Computed values

When Al2CTe [No. 33] is calculated with r2SCAN, the volume is 19 Å³ per atom.

We ran r2SCAN+rVV10 on Be4GeTe5 [No. 156] and found that its formation energy is -0.3 eV per atom.

When C7H12 [P-1] is calculated with HSE06+D3, the magnetic moment is 0.0 μB per atom.

We ran r2SCAN on Y4Si3H4Br4F10 [No. 2] and found that its magnetic moment is 0.0 μB per atom.

When TaSbO4 [No. 15] is calculated with r2SCAN, the formation energy is -2.3 eV per atom.

We ran r2SCAN on Cs2AuPO4 [C2/m] and found that its density is 4.95 g/cm³ and its cohesive energy is 4.40 eV/atom.

When Mo2WGaLiO8 [No. 36] (gap: HSE06, wavelength: 633, thickness: 500) is calculated with an independent-particle absorption spectrum (r2SCAN, shifted to HSE06's gap), the calculated height of the onset of absorption above the band gap is 0.01 eV, the refractive index at 633 nm is 2.76 and the birefringence at 633 nm is 0.827.

We ran r2SCAN+rVV10 on mercury beryllium telluride (HgBeTe2) [No. 122] (temperature: 300) and found that its lattice thermal conductivity along c at 300 K by the Boltzmann equation in r2SCAN is 1.60 W/(m K).

We ran r2SCAN+rVV10, from the Fermi surface on YSe2S [Cmcm] and found that its mean plasma frequency is 7.11 eV.

When copper magnesium oxide (Cu2MgO4) [No. 227] is calculated with r2SCAN, the volume is 10 Å³ per atom.

We ran PBEsol on hafnium titanium oxide (Hf3TiO8) [No. 215] and found that its static dielectric constant is 31.

We ran r2SCAN with the gap of HSE06, with independent particles on BiAg6Li11NaSb5 [No. 25] and found that its film's extinction coefficient k at 365 nm is 2.48 and its film's refractive index n at 365 nm is 4.09.

When Be3SiO5 [No. 2] is calculated with HSE06, the calculated least direct gap is 6.60 eV.

When B4O5N3H7 [No. 4] is calculated with a fit to the RPA's screening (on r2SCAN's bands), the inverse range of the screening is 1.36 Å⁻¹.

We ran r2SCAN on cesium silver indium telluride (CsAgIn2Te4) [No. 15] and found that its volume is 39 Å³ per atom.

When intermetallic Cu6CdZn5 [No. 164] is calculated with r2SCAN, the formation energy is -0.1 eV per atom.